Janus monolayer of SnS-type SnSiTe2 with the SiTe half above and the SnTe half below, geometry optimization started from a polar phase | PBEsol (remark: not checked against measurements; another form is lower than the polar one) | armchair-direction cell parameter 4.448 Å | lattice parameter in the zigzag direction 4.267 Å | thickness t between the top and bottom planes of atoms 2.95 Å | polar cation displacement along the armchair direction 0.272 Å | in-plane component of the 2D polarization 300 pC/m | V(top vacuum) − V(bottom vacuum) -0.474 V
Janus monolayer of SnS-type PbSnS2 with the SnS half above and the PbS half below, geometry optimization started from a polar phase | PBEsol (remark: not checked against measurements) | armchair-direction cell parameter 4.142 Å | lattice parameter in the zigzag direction 4.108 Å | thickness t between the top and bottom planes of atoms 2.81 Å | polar cation displacement along the armchair direction 0.120 Å | in-plane component of the 2D polarization 108 pC/m | V(top vacuum) − V(bottom vacuum) -0.690 V
SnS-type Si2SSe monolayer, SiS side up and SiSe side down, geometry optimization started from a polar phase | LDA (remark: not checked against measurements; another form is lower than the polar one) | armchair-direction cell parameter 4.055 Å | lattice parameter in the zigzag direction 3.619 Å | thickness t between the top and bottom planes of atoms 2.39 Å | polar cation displacement along the armchair direction 0.393 Å | V(top vacuum) − V(bottom vacuum) -0.068 V
SnS-type single-layer PbGeSSe (top sublayer Ge + Se, bottom sublayer Pb + S), geometry optimization started from a polar phase | r2SCAN (remark: not checked against measurements) | armchair-direction cell parameter 4.391 Å | lattice parameter in the zigzag direction 4.034 Å | thickness t between the top and bottom planes of atoms 2.72 Å | polar cation displacement along the armchair direction 0.383 Å | in-plane component of the 2D polarization 314 pC/m | V(top vacuum) − V(bottom vacuum) -1.259 V